DFT results

Q: What does HSE06 on r2SCAN+rVV10 geometries give for a 180° domain wall on (100) in tetragonal PbTiO3 containing an O vacancy (pseudomorphic to SrTiO3, q = +2, defect coordinates (0.5, 0.5, 0) referred to the non-polar parent structure, defect coverage of one per 65 Å² of wall, planar wall displacement) (remark: not checked against measurements; the defect partly reverses its neighbours; uncorrected for its images' field, which can attract the wall; may not be converged with the cell's length)?
A: The barrier to the wall stepping through the defect in the more favourable direction is 0.253 eV, the energy barrier for the domain wall to step through the defect in the harder direction is 0.253 eV, the overall energy barrier for the domain wall to pass the defect, easier direction is 0.683 eV and the overall energy barrier for the domain wall to pass the defect, harder direction is 0.687 eV.

Task: estimate the RPBE on rescaled rev-vdW-DF2 geometries result for Cu occupying a single Al vacancy 5.5 Å below the γ-TiAl(110) surface with Al termination (indexing convention: 4 atoms per unit cell) (remark: the same calculation in rev-vdW-DF2 missed its lab check on pure metals).
Answer: substitution energy of Cu for Al relative to bulk Cu and bulk Al 0.68 eV

Task: estimate the PBEsol ΔSCF on r2SCAN+rVV10 geometries result for a Si atom (in H3OSi; bonded to 2 H and O, and to O of the surface) of the adsorbed product of the step O-SiH2I* + H2O → O-SiH2(OH)* + HI (earlier: SiH2I2 binds at O-H and loses I as HI) on α-cristobalite SiO2(101) with 4.9 Q³ silanols/nm² (coverage = 0.61/nm2) (remark: not checked against measurements; the product may have lower forms).
Answer: EB(Si 2p3/2) − EB(Si 2p3/2, Si bonded to 2 H and 2 I in SiH2I2 gas) -0.27 eV

Q: What does CCSD(T) with measured sublimation enthalpies give for the reaction Ru(C2H5)Cp(CO)2(g) + 2 CH3CH2OH(g) → Ru(s) + 2 CH3CHO(g) + 7/2 C2H4(g) + 2 CO(g)?
A: The ΔH_rxn(298 K) is 3.32 eV.

Q: What does r2SCAN+rVV10 give for a rock-salt MgO supercell with 4 of its 16 Mg atoms replaced by Sr (single SQS, zero stress, space group P1) (remark: not checked against measurements)?
A: The mean distance between magnesium and its coordinating neighbours is 2.156 angstrom, the shortest Mg bond length is 1.991 angstrom, the effective coordination number of Mg is 5.4, the maximum magnesium offset with respect to its site in the ideal structure is 0.27 angstrom, the mean distance between strontium and its coordinating neighbours is 2.391 angstrom and the shortest Sr bond length is 2.240 angstrom.

Task: estimate the HSE06 on r2SCAN geometries result for an O atom (bonded to 4 In at 2.09 to 2.46 Å) in amorphous In2O3 (defect-free, quenched sample 2) (remark: such values missed their lab check; a learned potential made the glass).
Answer: C_Q(¹⁷O) -3.31 MHz

Task: estimate the r2SCAN on r2SCAN+rVV10 geometries result for a freestanding (011)-oriented HfO2 thin film 8 cation layers thick, cut from the ferroelectric orthorhombic Pca2_1 phase ([001] polar axis, added O coverage of 3 per 37 Å² on each face, bound as peroxide) (remark: not checked against measurements; includes the effect of the field from its faces' net charge; rough, as the bare film leaves this phase).
Answer: ΔE per O added as peroxide (from bare film + O2, ΔE < 0 favourable) 0.778 eV

Q: What does B2GP-PLYP-D3(BJ)//ωB97X-D3(BJ) give for the dipolar dissociation (DD) channel e⁻ + CF3CHFCHF2 → F⁻ + [CF3CHFCHF]⁺ + e⁻ (gas phase) (parent molecule: 1,1,1,2,3,3-hexafluoropropane) (remark: not checked against measurements)?
A: The minimum energy thermochemically required for the reaction at 0 K is 10.55 eV.

Task: estimate the r2SCAN+rVV10 result for SiH4 adsorbed on amorphous Si2N2O (1.7 NH2/nm², 3.4 OH/nm², 3.4 NH/nm²) (1.18 nm² supercell) (remark: one patch of a glass that a learned potential made; the slab has a lower form).
Answer: shortest H(molecule)–H(surface) distance 2.20 angstrom and net QTAIM (Bader) charge of the adsorbed species 0.01 e

Task: estimate the r2SCAN meta-GGA result for an In atom (neighbours O at 2.11, 2.15, 2.16, 2.16 and 2.26 Å; nearest metal Zn at 3.06 Å; 4.22 Å from the defect) at interstitial H (charge 0; as H on metal; nearest metals Zn at 1.8 Å, Zn at 1.8 Å, Zn at 2.4 Å, Zn at 3.0 Å and Zn at 3.1 Å) in amorphous In-Zn oxide (In:Zn = 1:3) (remark: a learned potential made the glass; the structure isn't a minimum in HSE06; this form is never the stable one in HSE06).
Answer: integrated s spin density within the atom's PAW sphere -0.002 electrons, on-site p spin magnetisation within the PAW radius 0.000 electrons and d-orbital spin population in the atom's PAW sphere 0.001 electrons

Q: What does r2SCAN+SOC give for ZrTiAs [I4/mmm] (r2SCAN structure)?
A: The G/A (ballistic) across (001) is 0.189 ×10¹⁵ S/m², the G/A (ballistic) across (100) is 0.529 ×10¹⁵ S/m², the G/A (ballistic) across (110) is 0.470 ×10¹⁵ S/m², the G/A (ballistic) across (101) is 0.516 ×10¹⁵ S/m² and the G/A (ballistic) across (111) is 0.466 ×10¹⁵ S/m².

Q: What does LAK on r2SCAN geometries give for crystalline Si3Ge (P-4m2) with 2.5×10²⁰ cm⁻³ of In impurities at 0.694% Si-site occupancy (ordered alloy, periodic array of neutral dopants, site beside 2 Si and 2 Ge, at the undoped r2SCAN lattice, site symmetry mm2, no spin-orbit coupling) (remark: not checked against measurements; another form is close in energy, and other methods may prefer it)?
A: The εv − εF for the undoped host with a jellium background at matched hole concentration is 0.143 eV.